Computed values

1. In₃P₂Sb [P3m1]: revTPSS calculated VBM–CBM gap 0.0 eV
2. Ta₅NbC₂N₄ [Cm]: DFT (r2SCAN) V/N 12 Å^3/atom
3. PtCoO₂ [R-3m]: DFT (r2SCAN) E_f -1.1 eV/atom
4. LiAsWO6 [Imma]: DFT (PBEsol) V/N 13 Å^3/atom
5. InGaAl₄N₆ [Cm], -1.6% equibiaxial strain in (100): DFT (PBEsol) (remark: doubtful) hole eff. mass (directional harmonic avg.) 0.899 m0
6. LaYB₄C₄ [P4/m]: DFT (PBE) E_f -0.5 eV/atom
7. β-P₄S₅, +0.75% [001] uniaxial strain: r2SCAN+D3(BJ) (remark: doubtful) CBM effective mass 0.87 m0
8. GeSi₅C₆ [P3m1]: GFN1-xTB (tight binding) calculated VBM–CBM gap 2.4 eV